1. SnGe3Se4 (Cm), shear strain of +6.75% between the [001] and [010] directions: PBEsol (remark: doubtful: the gap is so narrow that the bands may be crossed or inverted) calculated VBM–CBM gap 0.07 eV